Simulation summary

Compound & Symmetry & Functional & Result \\
\hline
hexagonal Ba$_3$ZrRu$_2$O$_9$ & P6$_3$/mmc, no. 194 & r²SCAN & colour CIELAB (L*) 58; colour CIELAB (a*) 2; colour CIELAB (b*) 17; colour CIELAB (C*) 17 \\
cubic NiMn$_5$S$_8$ & F$\bar{4}$3m, no. 216 & r²SCAN & states at the Fermi level 0.30 per eV per atom \\
orthorhombic Y$_2$Zn$_5$In & Cmcm, no. 63 & r²SCAN & mean Bader charge (Y) 1.64 e; mean Bader charge (Zn) -0.44 e; mean Bader charge (In) -1.07 e \\
Mg3Rh2AgIn3 & P-62m & r²SCAN & electrons per atom (filled shells, Rh 4d) 8.6; band centre from the Fermi level (filled shells, Rh 4d) -2.13 eV; electrons per atom (filled shells, Ag 4d) 9.8; band centre from the Fermi level (filled shells, Ag 4d) -5.73 eV; electrons per atom (filled shells, In 5s) 1.3; band centre from the Fermi level (filled shells, In 5s) -6.07 eV \\
orthorhombic FrP & P2$_1$2$_1$2$_1$, no. 19 & r²SCAN+rVV10 & nearest neighbours (P–P) 2.25 Å; nearest neighbours (Fr–P) 3.48 Å \\
hexagonal BaSi$_3$ & P6$_3$/mmc, no. 194 & r²SCAN & interband ε2 (0.5 eV) 13; interband ε2 (0.75 eV) 8.6; interband ε2 (1 eV) 7.7; interband ε2 (1.25 eV) 7.3; interband ε2 (1.5 eV) 6.2; interband ε2 (2 eV) 8.8 \\
KNaPdH4 & I-4m2 & r²SCAN & hole mass (in the ab plane) 15 m_e; hole mass (along c) 1.8 m_e \\
orthorhombic RbLaBeSe$_3$ & Cmcm, no. 63 & r²SCAN+rVV10 & electrons per atom (filled shells, Rb 4p) 6.0; band centre from the valence band top (filled shells, Rb 4p) -10.10 eV; electrons per atom (filled shells, La 5d) 1.7; electrons per atom (filled shells, La 4f) 0.2; band centre from the valence band top (filled shells, La 4f) -0.77 eV; electrons per atom (filled shells, Se 4p) 4.7 \\
tetragonal Y$_2$MgCu$_3$Ga$_4$ & P$\bar{4}$m2, no. 115 & r²SCAN & electrons per atom (filled shells, Y 4d) 2.1; band centre from the Fermi level (filled shells, Y 4d) -2.21 eV; electrons per atom (filled shells, Cu 3d) 9.7; band centre from the Fermi level (filled shells, Cu 3d) -3.39 eV; electrons per atom (filled shells, Ga 4s) 1.2; band centre from the Fermi level (filled shells, Ga 4s) -6.56 eV \\
monoclinic RbNaAgBi & P2$_1$/m, no. 11 & r²SCAN shifted to the HSE06 gap+SOC & refractive index at 589 nm (at 11° from a) 3.01; refractive index at 589 nm (along b) 3.98; refractive index at 589 nm (at 26° from c) 4.65 \\
Sc2Co5SiB2 & P4/mbm & r²SCAN & states at the Fermi level 0.25 per eV per atom \\
K2Be3SiAs4 & C222 & r²SCAN & hole mass (along c) 0.26 m_e; hole mass (along a) 0.27 m_e; hole mass (along b) 18 m_e \\
orthorhombic La$_2$RhGe & Amm2, no. 38 & r²SCAN & states at the Fermi level 0.91 per eV per atom \\
monoclinic Cu$_2$Zn$_5$Ga$_{12}$ & C2/m, no. 12 & r²SCAN & field gradient Vzz (Cu) 0.52 ×10²¹ V/m²; field gradient's asymmetry (Cu) 0.90; quadrupole coupling size (Cu) 2.74 MHz; highest NQR line (Cu) 1.55 MHz \\
trigonal FeCo$_3$Ga$_2$ & P$\bar{3}$m1, no. 164 & r²SCAN & magnetic moment 0.00 μB per atom \\
Ca5Ga4Al & P4/mmm & r²SCAN & interband ε2 (0.5 eV) 5.2; interband ε2 (0.75 eV) 8.5; interband ε2 (1 eV) 12; interband ε2 (1.25 eV) 15; interband ε2 (1.5 eV) 19; interband ε2 (2 eV) 12 \\
Sr2ScRuO6 & Fm-3m & r²SCAN & electron density of states mass 1.6 m_e; effective density of conduction states at 300 K 5.3e+19 per cm³; distance to the next conduction band of its spin 0.68 eV; hole mass 1.9 m_e; hole density of states mass 3.2 m_e; effective density of valence states at 300 K 1.4e+20 per cm³ \\
monoclinic Mg$_3$CuAu$_6$ & P2$_1$/m, no. 11 & r²SCAN & states at the Fermi level 0.26 per eV per atom \\
monoclinic caesium sulfamate (CsNH$_2$SO$_3$) & P2$_1$/c, no. 14 & r²SCAN shifted to the HSE06 gap & onset of direct absorption at 1 per μm 8.09 eV; calculated onset above band gap 1.06 eV; onset of direct absorption at 10 per μm 8.68 eV; direct absorption at 589 nm 0.00 per μm; efficiency of an ideal solar cell 0.5 μm thick by direct absorption 0.0 % \\
tetragonal CaReN$_2$ & P4/mmm, no. 123 & r²SCAN & states at Fermi level with spin-orbit coupling 0.26 per eV per atom \\
tetragonal ZrAsSe & P4/nmm, no. 129 & r²SCAN & absorption of a small sphere in water (400 to 700 nm) 11 μm²/μm³; absorption of a small sphere in water (700 to 1350 nm) 7.0 μm²/μm³ \\
monoclinic La$_4$CuAl & P2$_1$/m, no. 11 & r²SCAN & states at the Fermi level per eV per atom of its element (La 5d) 0.98; states at the Fermi level per eV per atom of its element (La 4f) 0.11; states at the Fermi level per eV per atom of its element (Cu 3d) 0.091; states at the Fermi level per eV per atom of its element (Al 3p) 0.46 \\
tetragonal K$_2$MgSnSe$_4$ & I$\bar{4}$2m, no. 121 & r²SCAN+rVV10 & shear modulus 16.6 GPa; Young's modulus 41.2 GPa; Poisson ratio 0.24; density 4.05 g/cm³; hydrostatic bulk modulus 25.8 GPa; universal anisotropy index 0.55 \\
monoclinic Ba$_2$AmMoO$_6$ & C2/m, no. 12 & r²SCAN+U & calculated band gap with spin-orbit coupling 0.07 eV \\
KNa2PuCl6 & R3 & r²SCAN+rVV10 shifted to the HSE06 gap & refractive index at 589 nm (across c) 1.61; refractive index at 589 nm (along c) 1.60 \\
rhombohedral Zr$_2$NiAl$_3$ & R$\bar{3}$m, no. 166 & r²SCAN & largest spin moment within a sphere 0.43 μB \\
La6RhIn2 & P-62m & r²SCAN & states at the Fermi level 1.09 per eV per atom \\
Ba8AsP3Br4 & R-3m & r²SCAN+rVV10 & energy above hull 1 meV/atom; cohesive energy 4.20 eV/atom; density 4.43 g/cm³ \\
hexagonal Y$_2$CoSi$_3$ & P6/mmm, no. 191 & r²SCAN & shear modulus 79.8 GPa; Young's modulus 193 GPa; Poisson ratio 0.21; density 4.83 g/cm³; hydrostatic bulk modulus 107 GPa; universal anisotropy index 0.30 \\
rhombohedral La$_2$PdPt$_6$B & R$\bar{3}$m, no. 166 & r²SCAN & plasma frequency 3.65 eV; rms Fermi velocity 3.65 ×10⁵ m/s; resistivity times mean free path 14.9 ×10⁻¹⁶ Ω m²; lowest plasma frequency 3.45 eV; highest plasma frequency 4.03 eV; resistivity times mean free path along best axis 12.1 ×10⁻¹⁶ Ω m² \\
tetragonal LaIrSiH & P4/nmm, no. 129 & r²SCAN & calculated band gap with spin-orbit coupling 0.00 eV \\
rhombohedral As$_4$Te$_3$ & R$\bar{3}$m, no. 166 & r²SCAN+rVV10 & plasma frequency 0.97 eV; rms Fermi velocity 4.16 ×10⁵ m/s; resistivity times mean free path 235 ×10⁻¹⁶ Ω m²; lowest plasma frequency 0.60 eV; highest plasma frequency 1.11 eV; resistivity times mean free path along best axis 183 ×10⁻¹⁶ Ω m² \\